Calculated properties

At the HSE06 on r2SCAN geometries level, a Ga atom (bonded to 4 O; 3.45 Å from the defect) at an O vacancy holding one H (charge -1; as H on metal; the missing O was bonded to 3 In; nearest metals In at 1.9 Å, In at 2.0 Å, In at 2.2 Å, Zn at 3.0 Å and In at 3.1 Å) in InGaZnO4 in the amorphous phase (remark: such values missed their lab check; a learned potential made the glass; it may ionize in a larger cell; metals trap two of the electrons, and in HSE06 such forms are almost never as stable as charge +1) shows a ⁷¹Ga quadrupole coupling C_Q (eQV_zz/h) of -24.0 MHz.
According to LAK on r2SCAN geometries, a Ga atom (bonded to 5 O at 1.86 to 2.01 Å) in Ga2O3 in the amorphous phase (quenched, defect-free, sample ID 4) (remark: such values missed their lab check; a learned potential made the glass; the sign means little, as η is near 1) has a ⁷¹Ga quadrupole coupling C_Q (eQV_zz/h) of 3.4 MHz.